Computed values

According to r²SCAN+U, Na5Ce3O8 (space group R-3m) has a mean Bader charge (Na) of 0.87 e, a mean Bader charge (Ce) of 2.21 e and a mean Bader charge (O) of -1.37 e.